DFT results

Calculations on the recoil ejection of H from the surface of H-terminated Si(100)-(2×1) (one H per dimer atom) after addition of 1.7 HCl per nm² (1.18 nm² slab at 0 K, H launched at 3.701 eV along the outward normal from 0.56 Å below the top atom, 1 bond to substrate Si, single run) with r2SCAN molecular dynamics yield a peak pull-back force F_max(H) of 2.93 eV/Å, a H height change z − z_0 at the peak restoring force of 0.53 angstrom, an angle between the flight direction and the surface normal as the H comes clear of 26 °, a parallel kinetic energy E_∥ of H on clearing the surface of 0.04 eV, a slab kinetic energy as the H atom clears the surface of 0.03 eV and a maximum atomic displacement in the slab as the H atom clears the surface of 0.07 angstrom.

With r2SCAN molecular dynamics, we obtain for the recoil ejection of H from the surface of rearranged form of bare monoclinic HfO2(001), then modified (added HCl: 0.9 per nm²) (1.06 nm² slab at 0 K, outermost H with 1 bond to substrate O, launched at 5.566 eV along the outward normal, single run) a peak pull-back force F_max(H) of 6.04 eV/Å, a H height change z − z_0 at the peak restoring force of 0.35 angstrom, an angle between the flight direction and the surface normal as the H comes clear of 13 °, a parallel kinetic energy E_∥ of H on clearing the surface of 0.01 eV, a slab kinetic energy as the H atom clears the surface of 0.04 eV and a maximum atomic displacement in the slab as the H atom clears the surface of 0.16 angstrom.